Calculated properties

InGaPAs (space group No. 115), (001) in-plane biaxial strain of +0.75% by LAK → harmonic mean of the directional hole effective masses 0.157 m0, E_strained − E_unstrained 1.034 meV per atom, mean in-plane stress σ∥ (positive = tensile) 0.879 GPa
Sn3GeSi2N8 (space group Pm), +1.5% biaxial strain in the (100) plane, other dimensions held by DFT-PBE (remark: doubtful) → harmonic mean of the directional hole effective masses 2.110 m0
ordered Ge0.5Si0.5O2 (space group No. 5) by PBE+D3(BJ) (remark: doubtful) → harmonic mean of the directional hole effective masses 8.771 m0
YCl3, two-dimensional (2D) nanosheet by DFT (LDA) (remark: doubtful) → harmonic mean of the directional hole effective masses 1.391 m0
Cu3TaAs2I2 (space group No. 35), (010) in-plane biaxial strain of -1.5% by PW91 → harmonic mean of the directional hole effective masses 0.491 m0, E_strained − E_unstrained 2.426 meV per atom, mean in-plane stress σ∥ (positive = tensile) -1.071 GPa
GaAl3P2As2 (space group No. 6), uniaxial strain ∥ [001]: +0.8% by PBEsol+SOC → harmonic mean of the directional hole effective masses 0.249 m0
Be3CdO4 (space group No. 121), lattice parameters set to Be3MgO4 values by r²SCAN+rVV10 (remark: doubtful) → harmonic mean of the directional hole effective masses 1.093 m0
Ag5PS4Cl2 (space group No. 38), uniaxial strain ∥ [001]: +3% by PBE+D3 → harmonic mean of the directional hole effective masses 1.425 m0
SrBaZr2O6 (space group No. 121) by DFT-PBE (remark: doubtful) → harmonic mean of the directional hole effective masses 2.323 m0
B2NP (space group No. 187), at 2 GPa by PBE+D3(BJ) → harmonic mean of the directional hole effective masses 0.095 m0
SnPtS2Se2, two-dimensional (2D) nanosheet, in-plane εxx = εyy = +2.4% by rSCAN → harmonic mean of the directional hole effective masses 0.447 m0
Ba2CaZr3O9 (space group Cmmm) by DFT-r2SCAN (remark: doubtful) → harmonic mean of the directional hole effective masses 1.278 m0
Ti2Pt2SiGe (space group No. 115) by DFT-r2SCAN → harmonic mean of the directional hole effective masses 0.655 m0, VRH shear modulus G 72.35 GPa, Young's modulus E in the Hill approximation 190.6 GPa, C11 283.9 GPa, C12 95.35 GPa
In2Ga2SSe3, two-dimensional (2D) nanosheet, in-plane εxx = εyy = -1.5% by DFT-PBE (remark: doubtful) → harmonic mean of the directional hole effective masses 0.294 m0
Zr3Ge3N8 (space group No. 146), (0001) in-plane biaxial strain of -2% by GLLB-SC (remark: doubtful) → harmonic mean of the directional hole effective masses 2.834 m0
ZnSn3O4 (space group No. 99) by DFT-r2SCAN (remark: doubtful) → harmonic mean of the directional hole effective masses 0.830 m0